Formula & Space group & Case & Functional & Remark & Result \\
\hline
C & Fd-3m & Mg on C's site next to O on C's site, charge +1, spin 3/2, about Cs symmetry, nucleus: C with 3 C at 1.50 to 1.51 Å and 1 Mg at 2.04 Å, 4.27 Å from the atom with the most spin & DFT-HSE06 & the ground state is unsure & isotropic ¹³C hyperfine coupling a 37.6 MHz; axial ¹³C hyperfine coupling b (A∥ = a + 2b) 14.2 MHz; net spin on the atom (in its Voronoi cell) 0.371 electrons; net s spin on the atom (in its PAW sphere) 0.023 electrons; net p spin on the atom (in its PAW sphere) 0.230 electrons \\
GaSb (F-43m) at 6.25% Ge occupancy of the Ga site (1.1×10²¹ Ge atoms per cm³) & - & neutral dopants in a periodic supercell, lattice constants fixed at the undoped r2SCAN+rVV10 values, without SOC & DFT-r2SCAN & the same calculation in HSE06 missed its lab check; the mass is rough, as the band is strongly mixed; the sampled k-points may miss some valleys & optical effective mass of the electrons 0.205 m_e; unscreened plasma energy 2.72 eV \\
pristine (110) surface of rutile SnO$_{2}$ & - & ordered monolayer of the alcohol C18H38O (R-OH → RO* + H*, R = octadecyl, H* on a surface anion), surface density 2.33 molecules per nm², 1 in each cell & r2SCAN+rVV10 on rev-vdW-DF2 geometries & this kind of calculation missed its lab check; sensitive to the slab's thickness; such changes were mostly too negative & change in work function on coating (the step in the vacuum level, with no band bending) -1.27 eV \\
zinc-blende gallium monoarsenide & F$\bar{4}$3m & Ti interstitial, q = +1, S = 3/2, without phonon–carrier scattering, n$_{def}$ = 1×10²⁰ cm⁻³ & PBEsol (partly with r2SCAN force constants) + T-matrix and Boltzmann transport & the same calculation in r2SCAN missed its lab check on dopants that give free carriers; the defect's scattering is probably a little low; leaves out scattering by the defect's spin or reorientation & reduction of the lattice thermal conductivity at 300 K 33 %; added thermal resistivity at 300 K 13 m K/kW \\
(2×1)-reconstructed Si(100) surface with each dimer atom capped by a single Br & - & etch step (*Si)2SiBr2 + HCl(g) → (*Si)SiBr2Cl + *SiH (HCl breaking the Si-Si back bond; once the site has reacted with 1 Br2), simulation box with 1.18 nm² in-plane area & HSE06-D3(BJ)//r2SCAN+rVV10 & r2SCAN+rVV10 missed its lab check on barriers; a barrierless path may exist; a lower path may exist; includes the strain of a crowded layer; one ligand starts as a bridge to another atom & activation barrier (from the adsorbed state) 2.14 eV; transition-state energy (relative to the separated reactants) 1.91 eV; reverse barrier 1.67 eV \\
Pd adatom on Cu(100) & - & - & transition-state theory on PBEsol with r2SCAN+rVV10's prefactor & the same calculation in r2SCAN+rVV10 missed its lab check on barriers; the prefactor is assumed, and may be tenfold off & rate per path of exchange with a surface atom (25 °C) 0.00036 s⁻¹; rate per path of exchange with a surface atom (100 °C) 0.57 s⁻¹; rate per path of exchange with a surface atom (250 °C) 2500 s⁻¹; rate per path of exchange with a surface atom (400 °C) 270000 s⁻¹ \\
adsorbate-free (111) surface of CoSi$_{2}$ with Si/Co/Si as its top three atomic layers & - & surface Co atom (bonded to 7 Si, and to Hf of the adsorbate; 0.6 Å below the adsorbate-free surface's top heavy atom; one of 3 alike) beside intact adsorbed HfCp(NMe2)3, adsorption density 0.91 nm⁻² & r2SCAN+rVV10 & partly dissociated, with a bond stretched by over 18% & shortest bond length Co-Si 2.26 Å; longest bond length Co-Si 2.33 Å; bond length Co-Hf (to the adsorbate) 3.22 Å \\
the gas-phase reaction MoF4 + NH3 → MoF3(NH2) + HF & - & - & ωB97M-V//PBE0-D3(BJ) & not checked against measurements & Gibbs energy of reaction at 500 K and 1 bar 33 kJ/mol; Gibbs energy of reaction at 700 K and 1 bar 30 kJ/mol \\
aqueous [Ge(H2PO4)(H2O)3]⁺ & - & seesaw, singlet, ligand bound by 1 phosphoryl O, protonated at phosphoryl O ×2; ligand, in any protonation state: phosphate & B3LYP-D4/C-PCM with no outer waters & - & bond length from Ge to the ligand's phosphoryl O 1.910 Å; shortest bond length from Ge to water 2.081 Å; longest bond length from Ge to water 2.687 Å \\
bixbyite diindium trioxide & Ia$\bar{3}$ & W at the In position complexed with an In vacancy, charge +1, spin 1/2, on the In site with 6 O at a mean 2.18 Å and the In site with 6 O at a mean 2.19 Å, about C1 symmetry, nucleus: O with 4 In at 2.16 to 2.22 Å, 2.66 Å from the atom with the most spin & PBEsol on HSE06 geometries & this charge is never the stable one & isotropic ¹⁷O hyperfine coupling a -2.05 MHz; axial ¹⁷O hyperfine coupling b (A∥ = a + 2b) -14.9 MHz; net spin on the atom (in its Voronoi cell) 0.092 electrons \\
(010) surface of β (C2/m) Ga2O3 & - & at a water chemical potential of -1.5 eV relative to the isolated molecule at 0 K, lowest termination found & r2SCAN+rVV10 & this method missed its lab check & surface energy 1.52 J/m² \\
gaseous WCl5(NH2) & - & name: amidopentachlorotungsten & binary-encounter-Bethe (BEB) theory on G0W0 levels//ωB97X-D3(BJ) & not checked against measurements & electron-impact ionization rate coefficient (Maxwellian electrons, kT = 2 eV) 5.3e-16 m³/s; electron-impact ionization rate coefficient (Maxwellian electrons, kT = 3 eV) 5e-15 m³/s; electron-impact ionization rate coefficient (Maxwellian electrons, kT = 5 eV) 3.4e-14 m³/s; electron-impact ionization rate coefficient (Maxwellian electrons, kT = 10 eV) 1.8e-13 m³/s \\
dissociation of adsorbed HCOOH to adsorbed CHOH and O on Ir(211) with 1.6 preadsorbed acetylacetonate ligands per nm² & - & 1.82 nm² cell, acac: acetylacetonate & rev-vdW-DF2 & not checked against measurements; the layer rearranges into a lower form than its reference; the layer has a lower arrangement that the search missed; the search may have missed a lower arrangement of the layer & reaction energy (each species adsorbed separately) -0.67 eV \\
Rh$_{2}$Si & Pnma & Co$_{2}$Si structure with b < a < c, under uniaxial tensile stress in the [001] direction & DFT-r2SCAN & - & true tensile stress (at 1% tensile strain) 1.56 GPa; true tensile stress (at 2.5% tensile strain) 3.75 GPa; true tensile stress (at 5% tensile strain) 7.08 GPa; true tensile stress (at 7.5% tensile strain) 9.56 GPa; true tensile stress (at 10% tensile strain) 10.8 GPa; true tensile stress (at 12.5% tensile strain) 11.0 GPa \\
the aqueous reaction Si(OH)2(CH3)(OSiH3) + H2O2 → Si(OH)2(OCH3)(OSiH3) + H2O & - & undissociated molecules at 1 mol/L in pure water, no explicit solvent & r2SCAN-D4/SMD//B3LYP-D4 & checked against only a few measurements & Gibbs energy of reaction at 25 °C -323.4 kJ/mol \\
reaction Mo((CH3)3CN)2(N(CH3)2)2* → Mo((CH3)3CN)2(N(CH3)2)* + N(CH3)2* on Si-terminated tetragonal MoSi2(112) precovered with 19.4 Mo per nm² & - & slab area 1.65 × 10⁻¹⁴ cm² per cell & rev-vdW-DF2 & this method missed its lab check on clean surfaces' barriers; no saddle, as the path falls straight to the products & energy of the proposed path's top relative to the gas-phase reactant -6.08 eV \\
a-Ga-Zn-O (cation ratio Ga:Zn = 5:1) & - & O atom (bonded to 3 Ga; 3.57 Å from the defect) at interstitial H (charge +1; as a hydroxyl; nearest metals Ga at 2.3 Å, Zn at 2.3 Å, Ga at 2.7 Å, Ga at 3.0 Å and Ga at 3.6 Å) & DFT-r2SCAN & not checked against measurements; a learned potential made the glass; without the cell's charged background, about 0.2 eV higher per unit of positive charge; with the core hole its sign may differ & initial-state O 1s binding-energy shift (relative to its element's mean in the defect-free film) 0.49 eV; initial-state O 1s binding-energy shift (relative to the same atom without the defect) -0.09 eV \\
monoclinic HfO$_{2}$($\bar{1}$11) fluorinated to 18.3 F atoms/nm² & - & surface Hf atom (bonded to 7 O and F; 5.5 Å below the adsorbate-free surface's top heavy atom) beside intact adsorbed AlEt3, adsorption density 0.76 nm⁻² & PBEsol ΔSCF on r2SCAN+rVV10 geometries & its lab check passed, but had no case like this; the surface is metastable, as it has a lower form; partly dissociated, with a bond stretched by over 18%; its calibration, in a metal, may not carry over; a bond of the surface opens; less sure for a transition metal in a compound & core-level Hf 4f7/2 binding energy (from the vacuum level of the adsorbate-free surface, calibrated to one measured line) 23.34 eV \\
substitutional Cl at the O site in amorphous InGaZnO$_{4}$ quenched at 270 K/ps & - & O site, first shell in the undefected cell: 2 Zn at 1.87, 1.98 Å + 2 In at 2.08, 2.22 Å & HISS & a learned potential made the glass; not checked against measurements; one site in one model; includes a lasting rearrangement of the glass & reaction energy of filling the O vacancy (negative if favourable) (from ½Cl2, charge 0 when empty and +1 when filled, Fermi level at the conduction band minimum) -2.68 eV; reaction energy of filling the O vacancy (negative if favourable) (from ½Cl2, charge +2 when empty and +1 when filled, Fermi level at the conduction band minimum) -4.16 eV \\
amorphous In-Ga oxide (In:Ga = 1:1) & - & O atom (bonded to 2 In and 1 Ga; 3.12 Å from the defect) at an O vacancy (charge +2; the missing O was bonded to 1 In and 2 Ga; nearest metals Ga at 2.1 Å, In at 2.3 Å, Ga at 2.4 Å, Ga at 3.0 Å and In at 3.5 Å) & HSE06 on r2SCAN geometries & such values missed their lab check; a learned potential made the glass & quadrupole coupling C_Q of ¹⁷O 5.96 MHz \\
zinc-blende gallium monophosphide & - & O at the P position complexed with Zn at the Ga position, charge -1, spin 1/2, about Cs symmetry, nucleus: Zn with 1 O at 2.12 Å and 3 P at 2.38 to 2.40 Å, part of the defect, 3.61 Å from the atom with the most spin & DD-PBE0 on HSE06 geometries & this charge is never the stable one & quadrupole coupling eQVzz/h of ⁶⁷Zn 9.84 MHz; net spin on the atom (in its Voronoi cell) 0.022 electrons \\
amorphous SiO$_{2}$ with 4.1 OH groups/nm² & - & O atom (in a molecule with no bond to the surface; bonded to C; accepting 2 H bonds from O) of intact adsorbed HCHO, adsorption density 0.69 nm⁻² & PBEsol ΔSCF on r2SCAN+rVV10 geometries & its lab check passed, but had no case like this; one small patch, and a learned potential made the glass; the surface is metastable, as it has a lower form; at best metastable, as a reacted form is lower; less sure, as electrons probably drifted into a level that the hole pulls down & core-level O 1s binding energy (from the vacuum level of the adsorbate-free surface, calibrated to one measured line) 539.67 eV; core-level O 1s binding-energy shift (relative to the substrate's own line) 1.51 eV \\
a-In-Ga-O (cation ratio In:Ga = 1:2) & - & O atom (bonded to 1 In and 2 Ga at 1.89 to 2.02 Å), no defects, quench #7 & HSE06 on r2SCAN geometries & such values missed their lab check; a learned potential made the glass & quadrupole coupling C_Q of ¹⁷O 4.41 MHz \\
amorphous In-Ga-Zn oxide (In:Ga:Zn = 10:1:1) & - & In atom (bonded to 5 O; to 6 O without the defect; 3.99 Å from the defect) at an O vacancy (charge +2; the missing O was bonded to 4 In; nearest metals In at 2.3 Å, In at 2.5 Å, In at 2.5 Å, In at 3.1 Å and In at 3.6 Å) & LAK on r2SCAN geometries & such values missed their lab check, which had only other elements; a learned potential made the glass & quadrupole coupling C_Q of ¹¹⁵In 308 MHz \\
reaction Ru(cymene)(chd)* → Ru(cyclo[C(CH(CH3)2)CHCHC(CH2)CHCH])(chd)* + H* on Ru(0001) precovered with 5.0 O per nm² & - & 1.59 nm² cell, chd: 1,3-cyclohexadiene, cymene: p-cymene & harmonic transition-state theory on rev-vdW-DF2 & this method missed its lab check on clean surfaces' barriers; may be too fast, as any rise to the separated fragments isn't counted & log10 of the forward rate constant in s⁻¹ (200 °C) 10.4; log10 of the forward rate constant in s⁻¹ (300 °C) 10.8; log10 of the forward rate constant in s⁻¹ (400 °C) 11.1 \\
bare RuO2(110) & - & ordered monolayer of the thiol C6H6S (R-SH → RS* + H*, R = phenyl, H* on a surface anion), 5.1 molecules per nm², 2 per cell & BEEF-vdW on rev-vdW-DF2 geometries & not checked against measurements; r2SCAN+rVV10's magnetism here may be an artefact; without spin, though the layer may be magnetic & reaction energy per molecule (from the uncoated surface and the gas, negative if favourable) -1.27 eV \\
an O vacancy near the interface of SiO2 on Si0.75Ge0.25(110) strained to Si & - & 3.4 Å into the amorphous SiO2 from interface 2, at a site bonded to 2 Si & HISS & one site in one model; one charge is only metastable; the carrier is trapped on other atoms nearby; its rebonding leaves an atom further out short of a bond; the same calculation in HSE06 missed its lab check & transition level above valence band of Si0.75Ge0.25 (+1/0) -0.78 eV \\
Al$_{3}$Hf & I4/mmm & tetragonal D0_22-ordered, space group I4/mmm (No. 139) & RPBE on rescaled r2SCAN geometries & not checked against measurements & bulk ballistic conductance per area at 300 K (along [1-1-1]) 0.474 ×10¹⁵ S/m² \\
a-Ga-Zn-O (cation ratio Ga:Zn = 1:1) & - & Zn atom (bonded to 3 O and 1 H; to 4 O without the defect; 1.84 Å from the defect) at an O vacancy holding one H (charge +1; as H on metal; the missing O was bonded to 2 Ga and 1 Zn; nearest metals Ga at 1.8 Å, Zn at 2.0 Å, Ga at 3.1 Å, Ga at 3.5 Å and Zn at 3.6 Å) & HSE06 on r2SCAN geometries & such values missed their lab check; a learned potential made the glass & quadrupole coupling C_Q of ⁶⁷Zn 22.9 MHz \\
4H-carborundum & P6$_{3}$mc & O at the C position complexed with Sc at the Si position, hk configuration, C(h) and Si(k) sites, total magnetic moment 1 μ_B for q = 0 and 0 μ_B for q = -1 & HISS + one-dimensional multiphonon theory with HSE06 coupling & such values missed their lab check badly, and real capture can be far faster & direct multiphonon capture cross-section at 300 K (electron capture at charge 0) 8.9e-15 cm² \\
titanium(IV) carbide & Fm$\bar{3}$m & Ir diffusion by exchange with a vacancy, Ti-substitutional, in a pair with V_Ti, rich limits at Δμ$_{i}$ = 0 or zero vacancy formation energy, whichever is reached first, without other compounds & optB86b-vdW on r2SCAN geometries & the same calculation in r2SCAN missed its lab check; diffusion in real samples may be far faster & activation energy of diffusion with equilibrium vacancies (Ti-rich) 10.90 eV; activation energy of diffusion with equilibrium vacancies (C-rich) 10.04 eV \\
isolated Mg adatom on TiN(111) with O adsorbed at full coverage on the would-be N sites of the next layer & - & - & transition-state theory on RPBE with r2SCAN+rVV10's prefactor & the same calculation in r2SCAN+rVV10 missed its lab check on barriers; an idealized termination & rate per path of hopping in the easiest direction (25 °C) 1700 s⁻¹; rate per path of hopping in the easiest direction (100 °C) 160000 s⁻¹; rate per path of hopping in the easiest direction (250 °C) 3e+07 s⁻¹; rate per path of hopping in the easiest direction (400 °C) 5.5e+08 s⁻¹ \\